Simulation summary

According to r2SCAN, CuGaO8W2 (C2/c) has an atomic volume of 10.7 Å^3/atom.
At the r²SCAN+rVV10 level, AsLa4Sb3 (Cmmm) shows an average Bader volume per La atom of 24.2 Å³, an average Bader volume per Sb atom of 44.2 Å³ and an average Bader volume per As atom of 38.6 Å³.
At the r2SCAN level, Al3BaMg (I-4m2) shows an imaginary dielectric function ε_2 (interband only) at 0.5 eV of 28, an imaginary dielectric function ε_2 (interband only) at 0.75 eV of 31, an imaginary dielectric function ε_2 (interband only) at 1 eV of 27, an imaginary dielectric function ε_2 (interband only) at 1.25 eV of 24, an imaginary dielectric function ε_2 (interband only) at 1.5 eV of 22 and an imaginary dielectric function ε_2 (interband only) at 2 eV of 24.
At the r2SCAN level, CuGa4 (Cmmm) shows an imaginary dielectric function ε_2 (interband only) at 0.5 eV of 120, an imaginary dielectric function ε_2 (interband only) at 0.75 eV of 61, an imaginary dielectric function ε_2 (interband only) at 1 eV of 44, an imaginary dielectric function ε_2 (interband only) at 1.25 eV of 43, an imaginary dielectric function ε_2 (interband only) at 1.5 eV of 32 and an imaginary dielectric function ε_2 (interband only) at 2 eV of 31.
At the r2SCAN level, Am2Gd3O10 (C2/m) shows a ΔE_f of -3.10 eV per atom.
At the HSE06 level, ClPbS2Sb (P2_1/m) shows a theoretical E_g of 1.99 eV.
At the r2SCAN level, C2GaSiTi4 (P-6m2) shows an atomic volume of 13.2 Å^3/atom.
At the r2SCAN level, Pd8In2Se (Immm) shows a bare plasma frequency ω_pl of 3.99 eV, a Fermi velocity v_F (rms) of 5.00 ×10⁵ m/s, a ρλ of 16.3 ×10⁻¹⁶ Ω m², a minimum unscreened plasma frequency of 3.32 eV, a largest principal plasma frequency of 4.80 eV and a ρ × λ (best axis) of 10.8 ×10⁻¹⁶ Ω m².
At the r²SCAN+rVV10 level, H6O6PtRb2 (P-3) shows an average Bader charge of Rb of 0.89 e, an average Bader charge of Pt of 1.63 e, an average Bader charge of O of -1.14 e and an average Bader charge of H of 0.57 e.
According to r²SCAN+rVV10 shifted to the HSE06 gap, KTlZnBr4 (P21/m) has an energy at which direct absorption first reaches 1 per micrometre of 4.87 eV, a theoretical E_onset − E_g of 0.11 eV, an energy at which direct absorption first reaches 10 per micrometre of 5.05 eV, an α_direct at λ = 589 nm of 0.00 per μm and an ideal solar cell efficiency for a 0.5 μm thick absorber with direct absorption only of 0.0 %.
According to r2SCAN, Ba2CaMg2O16Si4Sr3 (Pm) has a formation energy relative to the convex hull of 7 meV per atom, a crystal binding energy relative to isolated atoms of 6.08 eV per atom and a crystal density of 4.56 g/cm3.
According to r2SCAN, La3Ni2PtZn3 (P-62m) has an average Bader volume per La atom of 22.2 Å³, an average Bader volume per Ni atom of 20.3 Å³, an average Bader volume per Pt atom of 24.5 Å³ and an average Bader volume per Zn atom of 17.4 Å³.
According to r2SCAN, NiAu6Zn5 (Immm) has a Fermi-level DOS including spin-orbit effects of 0.35 per eV per atom.
At the HSE06 level, CsF8NpRb2 (I-4m2) shows a theoretical E_g of 3.38 eV.
According to HSE06, CrCuS4Ti (Pnma) has a theoretical minimum direct band gap of 1.03 eV.
According to r2SCAN, BaPd10Sr (Pmmm) has a resistivity–mean free path product along the worst axis of 15.2 ×10⁻¹⁶ Ω m².
At the r2SCAN level, Al2GaTi (I4/mmm) shows a N_3d(E_F) of Ti in states/(eV·Ti atom) of 0.95, a N_4s(E_F) of Ga in states/(eV·Ga atom) of 0.026, a N_4p(E_F) of Ga in states/(eV·Ga atom) of 0.11 and a N_3p(E_F) of Al in states/(eV·Al atom) of 0.15.
According to r2SCAN, β-Sn (I4_1/amd) has an electric field gradient V_zz at Sn of 4.06 ×10²¹ V/m² and a Sn quadrupolar asymmetry parameter η_Q of 0.00.
According to r²SCAN+rVV10, BrGdH2S2 (P2_1/m) has an electron effective mass of 0.78 m_e.
According to r²SCAN+rVV10, Br6Cs2KY (P2_1/c) has an electron effective mass of 3.00 m_e.
According to r²SCAN+U, GaO5SrW (C2/c) has an average Bader volume per Sr atom of 17.0 Å³, an average Bader volume per Ga atom of 9.0 Å³, an average Bader volume per W atom of 9.6 Å³ and an average Bader volume per O atom of 14.6 Å³.
According to r²SCAN+U, Li4CoIrO6 (C2) has a magnitude of the Ir spin magnetic moment with spin-orbit coupling of 0.72 μ_B.
According to r2SCAN, MgSr4Zn3 (P4/mmm) has an elastic shear modulus of 16.4 GPa, a Young's modulus E of 40.5 GPa, a Poisson's ratio of 0.23, a crystal density of 3.81 g/cm3, a bulk modulus under hydrostatic loading of 25.0 GPa and a universal anisotropy of 0.28.
At the r2SCAN level, PrCo2B2C (I4/mmm) shows an imaginary dielectric function ε_2 (interband only) at 3 eV of 9.9 and an imaginary dielectric function ε_2 (interband only) at 5 eV of 5.6.